First-principles data

Crystal, System, Method, Remark, Result
an O vacancy with added N near the interface of orthorhombic Hf0.5Zr0.5O2(100) on amorphous SiO2, 0.7 Å into the orthorhombic Hf0.5Zr0.5O2 from interface 1, r2SCAN, one site in one model; not checked against measurements, binding energy (positive if bound) relative to a free N atom (charge 0 before and after) 6.14 eV; binding energy (positive if bound) relative to a free N atom (Fermi level at mid-gap of orthorhombic Hf0.5Zr0.5O2) 3.05 eV; binding energy (positive if bound) relative to a free N atom (Fermi level at the CBM of orthorhombic Hf0.5Zr0.5O2) 8.51 eV
"missing O atom with N added, near the boundary of amorphous HfO2 on amorphous InGa3Zn2O8", 0.1 Å from interface 2 on the amorphous HfO2 side, HISS, one site in one model; not checked against measurements, binding energy (positive if bound) relative to a free N atom (charge 0 before and after) 3.77 eV
"missing O atom with N added, near the boundary of amorphous Al2O3 on amorphous In3GaZn2O8", 2.6 Å from interface 1 on the amorphous In3GaZn2O8 side, HISS, one site in one model; includes a wider rearrangement of the stack; not checked against measurements, binding energy (positive if bound) relative to a free N atom (Fermi level at the CBM of amorphous In3GaZn2O8) 4.66 eV
an O vacancy with added N near the interface of amorphous Al2O3 on amorphous SiO2, 1.2 Å into the amorphous Al2O3 from interface 1, HISS, one site in one model; includes a wider rearrangement of the stack; not checked against measurements, binding energy (positive if bound) relative to a free N atom (charge +1 before and after) 4.66 eV
"missing O atom with N added, near the boundary of amorphous Al2O3 on amorphous InGa3Zn2O8", 2.6 Å from interface 1 on the amorphous InGa3Zn2O8 side, HSE06, one site in one model; not checked against measurements, binding energy (positive if bound) relative to a free N atom (charge +1 before and after) 4.67 eV; binding energy (positive if bound) relative to a free N atom (charge 0 before and after) 3.89 eV; binding energy (positive if bound) relative to a free N atom (Fermi level at the CBM of amorphous InGa3Zn2O8) 4.75 eV
"missing O atom with N added, near the boundary of amorphous HfO2 on amorphous In2O3", 5.4 Å from interface 1 on the amorphous HfO2 side, HSE06, one site in one model; a nearby site is lower; a lower state of another sort isn't counted; a lower structure may be missing; not checked against measurements, binding energy (positive if bound) relative to a free N atom (Fermi level at the CBM of amorphous In2O3) 3.68 eV
"missing O atom with N added, near the boundary of amorphous SiO2 on amorphous InGaZnO4", 6.4 Å from interface 1 on the amorphous InGaZnO4 side, HSE06, one site in one model; a nearby site is lower; a lower state of another sort isn't counted; a lower structure may be missing; includes a wider rearrangement of the stack; an unsure charge correction; not checked against measurements, binding energy (positive if bound) relative to a free N atom (Fermi level at the VBM of amorphous InGaZnO4) 7.88 eV; binding energy (positive if bound) relative to a free N atom (Fermi level at mid-gap of amorphous InGaZnO4) 5.26 eV
"vacant O site with nitrogen introduced, located close to where amorphous Al2O3 meets the (001) face of bixbyite In2O3", 0.1 Å from interface 1 on the amorphous Al2O3 side, HISS, one site in one model; a nearby site is lower; a lower state of another sort isn't counted; a lower structure may be missing; includes a wider rearrangement of the stack; not checked against measurements, binding energy (positive if bound) relative to a free N atom (charge +2 before and after) 3.52 eV; binding energy (positive if bound) relative to a free N atom (Fermi level at the VBM of bixbyite In2O3) 5.58 eV; binding energy (positive if bound) relative to a free N atom (Fermi level at mid-gap of bixbyite In2O3) 3.81 eV